Task: estimate the optB88-vdW result for rhombohedral NbSSe in R3m, no. 160.
Answer: mean atomic volume 21.3 Å3/atom

Q: What does DFT (LDA) give for a 2D sheet of InSiTe₃ (under an in-plane biaxial strain of +1.5%)?
A: The VBM depth below vacuum is 5.46 eV.

Task: estimate the DFT-PBEsol result for hexagonal NbCo₂ in P6₃/mmc, no. 194 ((0001) biaxial strain, ε = -1.6%).
Answer: lattice constant a 4.636 Å, c 7.747 Å, D_calc 9.708 g/cm3, average nearest-neighbour interatomic distance 2.453 Å, shortest Co nearest-neighbour distance 2.308 Å and longest Co bond length in the first coordination shell 2.358 Å

Q: What does v2-sregTM give for hexagonal ScPdSn in P-62m, no. 189 (under uniaxial strain of +2% in the [0001] direction)?
A: The density of states within about 0.2 eV of the Fermi energy is 0.372 states/eV per atom.